Simulation summary

Crystal; Space group; Case; Method; Remark; Maximum zone-center phonon frequency (no LO-TO splitting) [cm^-1]
Al2GaInSb4; Pmm2; -; r²SCAN; without LO-TO splitting; 319
CuCo3NbTa; R3m; +3% (0001) biaxial strain; SG4; without LO-TO splitting; 386
InB4P3As2; R3m; external pressure of 1.5 GPa; SevenNet-0 (machine-learned potential); without LO-TO splitting; 766
Bi2Ca4O; I4/mmm; +3% [100]/[001] shear strain; r2SCAN+D3(BJ)-ATM; without LO-TO splitting; 328
GaAgHf; P-6m2; -; r²SCAN; without LO-TO splitting; 220
Ga2SSe2; Imm2; -; PBEsol; without LO-TO splitting; 374
Cu2CdSiSSe3; Cm; -1.6% uniaxial strain along [100]; HSE06; without LO-TO splitting; 482
Ge3Si2C; I-4m2; -; LDA; without LO-TO splitting; 554
AuLu3O6; P-1; constrained to the Lu3CuO6 lattice; HSE12; without LO-TO splitting; 741
NiAl5; P-3m1; -; r²SCAN; without LO-TO splitting; 348
RhTi4; R-3m; -; PBEsol; without LO-TO splitting; 266
AgHg2GaTe4; I-42m; +2.4% biaxial strain in the (001) plane, other dimensions held; PBEsol; without LO-TO splitting; 178
Sn5Si2C; P3m1; at 8 GPa; PBEsol; without LO-TO splitting; 726
AlIn2BAs4; Amm2; -; PET-OMat-S (machine-learned potential); without LO-TO splitting; 516
Mo2STe3; P-3m1; -1% (0001) biaxial strain; rVV10; without LO-TO splitting; 378
HgCu2BrCl2I; P1; -0.8% (001) biaxial strain; PET-OMat-S (machine-learned potential); without LO-TO splitting; 221